formula	method	remark	result
P-3m1 HfS2 (0001)/P212121 KAs (010) heterostructure	r2SCAN+rVV10 with HSE06 band edges	-	band offset VBM(HfS2) − VBM(KAs) -1.37 eV; band offset CBM(HfS2) − CBM(KAs) -0.87 eV
I-42d MgSiAs2 (110)/I-42d AgGaSe2 (110) heterostructure	HSE06 hybrid DFT	not checked against measurements	band offset VBM(MgSiAs2) − VBM(AgGaSe2) 0.24 eV; band offset CBM(MgSiAs2) − CBM(AgGaSe2) 0.59 eV
F-43m BeS (110)/Pnnm OsP2 (010) heterostructure	r2SCAN+rVV10 with HSE06 band edges	-	band offset VBM(BeS) − VBM(OsP2) -1.60 eV; band offset CBM(BeS) − CBM(OsP2) 1.10 eV
Fd-3m MgRh2O4 (110)/Fm-3m Mg2Si (110) heterostructure	r2SCAN+rVV10 with HSE06 band edges	-	band offset VBM(MgRh2O4) − VBM(Mg2Si) -1.44 eV; band offset CBM(MgRh2O4) − CBM(Mg2Si) 1.14 eV
I-42d MgSiAs2 (110)/I-42d CdSiAs2 (110) heterostructure, fit 2	r2SCAN+rVV10 with HSE06 band edges	this method missed its lab check	band offset VBM(MgSiAs2) − VBM(CdSiAs2) -0.35 eV; band offset CBM(MgSiAs2) − CBM(CdSiAs2) -0.05 eV
R-3m YOF (0001)/R-3m Ge4As2Te7 (0001) heterostructure	r2SCAN+rVV10 with HSE06 band edges	-	band offset VBM(YOF) − VBM(Ge4As2Te7) -3.16 eV
P3221 SiO2 (10-10)/Fdd2 PdF4 (100) heterostructure	r2SCAN+rVV10 with HSE06 band edges	-	band offset VBM(SiO2) − VBM(PdF4) -0.64 eV; band offset CBM(SiO2) − CBM(PdF4) 4.27 eV
F-43m InAs (100)/I-42d CuInTe2 (001) heterostructure, fit 2	HSE06 hybrid DFT	not checked against measurements	band offset VBM(InAs) − VBM(CuInTe2) -0.63 eV; band offset CBM(InAs) − CBM(CuInTe2) -1.18 eV
Pnnm CaBr2 (010)/Pm-3m RbCaF3 (100) heterostructure	r2SCAN+rVV10 with HSE06 band edges	-	band offset VBM(CaBr2) − VBM(RbCaF3) 4.14 eV; band offset CBM(CaBr2) − CBM(RbCaF3) 1.31 eV
Pm-3m TlCl (110)/I4/mmm KrF2 (101) heterostructure	r2SCAN+rVV10 with HSE06 band edges	-	band offset VBM(TlCl) − VBM(KrF2) 2.93 eV; band offset CBM(TlCl) − CBM(KrF2) 0.56 eV
Fm-3m Mg2Sn (111)/Aea2 Si2CN4 (100) heterostructure	r2SCAN+rVV10 with HSE06 band edges	-	band offset VBM(Mg2Sn) − VBM(Si2CN4) 2.99 eV; band offset CBM(Mg2Sn) − CBM(Si2CN4) -2.74 eV
I4/mmm Bi2O2Se (103)/C2/c SnNb2O6 (11-1) heterostructure	r2SCAN+rVV10 with HSE06 band edges	-	band offset VBM(Bi2O2Se) − VBM(SnNb2O6) -0.26 eV